When the reaction O-H* + Ru(tmm)(CO)3 → O-Ru(CO)3(tmm·H)* (Ru(tmm)(CO)3 = tricarbonyl(trimethylenemethane)ruthenium) at a full inhibitor layer of acetic acid (bound by AcOH + OH* → C2H3O2* + H2O; 6.7 per nm²), less one molecule per cell, on a-HfO2 with a surface OH coverage of 6.7 per nm² (1.19 nm² cell, gas at 10 Pa) is calculated with transition-state theory on r²SCAN+rVV10 (remark: not checked against measurements; a surface atom is drawn up, over an unknown barrier; an unconfirmed saddle; one patch of a glass that a learned potential made; the product can fall back, so it assumes a further step that takes 1 s; with estimated vibrations), the log10 of net reaction events per site per second at 150 °C, disregarding competing reactions is -21.5, the log10 of net reaction events per site per second at 250 °C, disregarding competing reactions is -20.2 and the log10 of net reaction events per site per second at 350 °C, disregarding competing reactions is -19.3.
When the reaction O-H* + MoO2Cl2 → O-MoO2Cl* + HCl at a full inhibitor layer of trimethoxy(propyl)silane (bound by Si(nPr)(OMe)3 + H* → SiC5H13O2* + CH4O; 2.8 per nm²), less one molecule per cell, on a-SiO2 with a surface OH coverage of 4.1 per nm² (1.45 nm² cell, gas at 10 Pa) is calculated with transition-state theory on HSE06-D3(BJ)//r²SCAN+rVV10 (remark: not checked against measurements; one patch of a glass that a learned potential made; the slab has a lower form; with estimated vibrations), the log10 of net reaction events per site per second at 250 °C, disregarding competing reactions is -0.3, the log10 of net reaction events per site per second at 400 °C, disregarding competing reactions is -0.4 and the log10 of net reaction events per site per second at 550 °C, disregarding competing reactions is -0.3.
When the reaction Hf(OtBu)4 → C16H35HfO4* + H* (by C-H scission; Hf(OtBu)4 = tetrakis(tert-butoxo)hafnium) at a full inhibitor layer of 3-hexyne (bound by hexyne → C6H9* + ½ H2; 3.2 per nm²) on clean Ru(0001) (1.57 nm² cell, gas at 10 Pa) is calculated with transition-state theory on r²SCAN+rVV10 (remark: not checked against measurements; an unconfirmed saddle; assumes that the H is carried off; the inhibitors move aside, over an unknown barrier; with estimated vibrations), the log10 of net reaction events per site per second at 150 °C, disregarding competing reactions is -20.3, the log10 of net reaction events per site per second at 250 °C, disregarding competing reactions is -17.5 and the log10 of net reaction events per site per second at 350 °C, disregarding competing reactions is -15.6.
When the reaction Cl* + SiH4 → H* + SiH3Cl on Si(100)-(2×1):Cl with one Cl per dimer atom (1.18 nm² cell, gas at 10 Pa) is calculated with transition-state theory on ωB97M-V//r²SCAN+rVV10 (remark: r2SCAN+rVV10 missed its lab check on sticking probabilities), the log10 of net reaction events per site per second at 150 °C, disregarding competing reactions is -16.9, the log10 of net reaction events per site per second at 250 °C, disregarding competing reactions is -13.3, the log10 of net reaction events per site per second at 350 °C, disregarding competing reactions is -10.9 and the log10 of net reaction events per site per second at 450 °C, disregarding competing reactions is -9.1.
When the reaction Ru(tmm)(CO)3 → Ru(tmm)(CO)2* + CO* (Ru(tmm)(CO)3 = tricarbonyl(trimethylenemethane)ruthenium) at a full inhibitor layer of butanethiol (bound by BuSH → C4H9S* + ½ H2; 5.9 per nm²) on clean Mo(110) (1.54 nm² cell, gas at 10 Pa) is calculated with transition-state theory on optB88-vdW//r²SCAN+rVV10 (remark: not checked against measurements; from a constrained structure, not a true saddle; the final products' energy is unknown; the inhibitors move aside, over an unknown barrier; with estimated vibrations), the log10 of net reaction events per site per second at 150 °C, disregarding competing reactions is -42.1, the log10 of net reaction events per site per second at 250 °C, disregarding competing reactions is -34.6 and the log10 of net reaction events per site per second at 350 °C, disregarding competing reactions is -29.5.
When the reaction Hf(NMe2)4 → Hf(NMe2)3* + NMe2* (Hf(NMe2)4 = tetrakis(dimethylamido)hafnium) at a full inhibitor layer of 1,3-diisopropylimidazol-2-ylidene (bound by IiPr → C9H15N2* + ½ H2; 1.3 per nm²) on clean W(110) (1.48 nm² cell, gas at 10 Pa) is calculated with transition-state theory on rev-vdW-DF2//r²SCAN+rVV10 (remark: not checked against measurements; from a constrained structure, not a true saddle; the product can fall back, so it assumes a further step that takes 1 s; the top may be a constrained point on the way into the layer; with estimated vibrations), the log10 of net reaction events per site per second at 150 °C, disregarding competing reactions is -9.8, the log10 of net reaction events per site per second at 250 °C, disregarding competing reactions is -11.7 and the log10 of net reaction events per site per second at 350 °C, disregarding competing reactions is -13.0.
When the reaction OH* + BuCCH → C6H9* + H2O (BuCCH = 1-hexyne) on a-Al2O3 with a surface OH coverage of 7.2 per nm² (1.11 nm² cell, gas at 10 Pa) is calculated with transition-state theory on rev-vdW-DF2//r²SCAN+rVV10 (remark: this method missed its lab check on sticking probabilities; includes a surface proton's move; one patch of a glass that a learned potential made; the slab has a lower form), the log10 of net reaction events per site per second at 150 °C, disregarding competing reactions is -14.6, the log10 of net reaction events per site per second at 250 °C, disregarding competing reactions is -11.4, the log10 of net reaction events per site per second at 350 °C, disregarding competing reactions is -9.3 and the log10 of net reaction events per site per second at 450 °C, disregarding competing reactions is -7.7.
When the reaction MoOCl3* + H2 → MoHOCl2* + HCl on AlN(0001) surface (3/4 ML NH2 + 1/4 ML NH3 atop Al) bearing N-MoOCl3* formed from N-H* and MoOCl4 with release of HCl (1.00 nm² cell, gas at 10 Pa) is calculated with transition-state theory on optB88-vdW//r²SCAN+rVV10 (remark: not checked against measurements; the polar slab has an unscreened field; the precursor's own reaction is doubtful; the reference surface relaxed to a lower form), the log10 of net reaction events per site per second at 150 °C, disregarding competing reactions is -11.4, the log10 of net reaction events per site per second at 250 °C, disregarding competing reactions is -8.1, the log10 of net reaction events per site per second at 350 °C, disregarding competing reactions is -6.0 and the log10 of net reaction events per site per second at 450 °C, disregarding competing reactions is -4.5.
When the reaction CHO2* + H2 → HCOOH + H* at a full inhibitor layer of HCOOH (bound by HCOOH → CHO2* + ½ H2; 6.7 per nm²) on clean Cu(111) (1.48 nm² cell, gas at 10 Pa) is calculated with transition-state theory on r²SCAN+rVV10 (remark: this method missed its lab check on layers' densities and losses), the log10 of net reaction events per site per second at 150 °C, disregarding competing reactions is -2.7, the log10 of net reaction events per site per second at 250 °C, disregarding competing reactions is -1.6, the log10 of net reaction events per site per second at 350 °C, disregarding competing reactions is -0.8 and the log10 of net reaction events per site per second at 450 °C, disregarding competing reactions is -0.3.
When the reaction Mo(PhEt)2 → Mo(PhEt)* + PhEt* (Mo(PhEt)2 = bis(ethylbenzene)molybdenum) at a full inhibitor layer of trimethoxy(propyl)silane (bound by Si(nPr)(OMe)3 → SiC5H13O2* + CH3O*; 1.7 per nm²), less one molecule per cell, on bare TiN(100) surface (1.78 nm² cell, gas at 10 Pa) is calculated with transition-state theory on r²SCAN+rVV10 (remark: not checked against measurements; a by-product's leaving isn't counted; a spectator ligand has slipped on or left its metal; an unconfirmed saddle; its electronic state is in doubt; with estimated vibrations), the log10 of net reaction events per site per second at 150 °C, disregarding competing reactions is -14.4, the log10 of net reaction events per site per second at 250 °C, disregarding competing reactions is -12.0 and the log10 of net reaction events per site per second at 350 °C, disregarding competing reactions is -10.3.
We ran transition-state theory on r²SCAN+rVV10 on the reaction [C4H9S]* + Hf(NMe2)4 → NMe2* + [C4H9S]Hf(NMe2)3 (Hf(NMe2)4 = tetrakis(dimethylamido)hafnium) at a full inhibitor layer of butanethiol (bound by BuSH → C4H9S* + ½ H2; 5.4 per nm²), less one molecule per cell, on bare Pt(111) (1.67 nm² cell, gas at 10 Pa) (remark: not checked against measurements; a surface atom is drawn up, over an unknown barrier; from a constrained structure, not a true saddle; the final products' energy is unknown; with estimated vibrations) and found that its log10 of net reaction events per site per second at 150 °C, disregarding competing reactions is -32.9, its log10 of net reaction events per site per second at 250 °C, disregarding competing reactions is -27.8 and its log10 of net reaction events per site per second at 350 °C, disregarding competing reactions is -24.3.
When the reaction PCl3 → PCl2* + Cl* (opening one of the surface's Si-Ge bonds) on hydrogen-passivated Si0.5Ge0.5(100)-(2×1) surface with a single H on every dimer atom (1.22 nm² cell, gas at 10 Pa) is calculated with transition-state theory on ωB97M-V//r²SCAN+rVV10 (remark: r2SCAN+rVV10 missed its lab check on sticking probabilities; a lower path may exist; one random arrangement of the alloy; with estimated vibrations), the log10 of net reaction events per site per second at 150 °C, disregarding competing reactions is -15.6, the log10 of net reaction events per site per second at 250 °C, disregarding competing reactions is -12.6, the log10 of net reaction events per site per second at 350 °C, disregarding competing reactions is -10.6 and the log10 of net reaction events per site per second at 450 °C, disregarding competing reactions is -9.1.
We ran transition-state theory on r²SCAN+rVV10 on the reaction Ru(tmm)(CO)3 → Ru(tmm)(CO)2* + CO (Ru(tmm)(CO)3 = tricarbonyl(trimethylenemethane)ruthenium) at a full inhibitor layer of acetylacetone (enol) (bound by Hacac + OH* → C5H7O2* + H2O; 2.8 per nm²) on wurtzite CoO(0001) with 5.7 bridging OH per nm² (a model of native cobalt oxide) (1.40 nm² cell, gas at 10 Pa) (remark: not checked against measurements; a higher saddle may lie on the way; with estimated vibrations) and found that its log10 of net reaction events per site per second at 150 °C, disregarding competing reactions is -27.5, its log10 of net reaction events per site per second at 250 °C, disregarding competing reactions is -22.3 and its log10 of net reaction events per site per second at 350 °C, disregarding competing reactions is -18.8.
We ran transition-state theory on r²SCAN+rVV10 on the reaction HfCp(OMe)3 → Hf(C5H5)(OMe)2* + OMe* (with one of the surface's OH pulled off it and onto the Hf; HfCp(OMe)3 = (cyclopentadienyl)trimethoxohafnium) on monoclinic ZrO2(-111), hydroxylated (4.5 bridging OH per nm²) (1.33 nm² cell, gas at 10 Pa) (remark: this method missed its lab check on sticking probabilities; includes a rearrangement of the surface; the product can fall back, so it assumes a further step that takes 1 s; the product is barely a minimum; with estimated vibrations) and found that its log10 of net reaction events per site per second at 150 °C, disregarding competing reactions is -11.1, its log10 of net reaction events per site per second at 250 °C, disregarding competing reactions is -8.8, its log10 of net reaction events per site per second at 350 °C, disregarding competing reactions is -7.2 and its log10 of net reaction events per site per second at 450 °C, disregarding competing reactions is -6.0.
We ran transition-state theory on ωB97M-V//r²SCAN+rVV10 on the reaction N-H* + Si3H8 → N-SiH2(SiH3)* + SiH4 on amorphous Si3N4 with 4.3×10¹⁴ cm⁻² NH2 and 4.3×10¹⁴ cm⁻² NH (1.16 nm² cell, gas at 10 Pa) (remark: r2SCAN+rVV10 missed its lab check on sticking probabilities; its edge-sharing tetrahedra may be unusually reactive; one patch of a glass that a learned potential made; other bonds change too; the saddle may be that of another motion; the slab has a lower form) and found that its log10 of net reaction events per site per second at 150 °C, disregarding competing reactions is -7.1, its log10 of net reaction events per site per second at 250 °C, disregarding competing reactions is -5.8, its log10 of net reaction events per site per second at 350 °C, disregarding competing reactions is -4.9 and its log10 of net reaction events per site per second at 450 °C, disregarding competing reactions is -4.2.
When the reaction Ru(tmm)(CO)3 → Ru(tmm)(CO)2* + CO (Ru(tmm)(CO)3 = tricarbonyl(trimethylenemethane)ruthenium) at a full inhibitor layer of pyridine (bound by pyridine + H* → C5H6N*; 1.4 per nm²) on a-TiO2 with a surface OH coverage of 4.1 per nm² (1.46 nm² cell, gas at 10 Pa) is calculated with transition-state theory on ωB97M-V//r²SCAN+rVV10 (remark: not checked against measurements; an unconfirmed saddle; one patch of a glass that a learned potential made; the reference layer relaxed to a lower form; the separated products may be too high; with estimated vibrations), the log10 of net reaction events per site per second at 150 °C, disregarding competing reactions is -11.0, the log10 of net reaction events per site per second at 250 °C, disregarding competing reactions is -9.1 and the log10 of net reaction events per site per second at 350 °C, disregarding competing reactions is -7.7.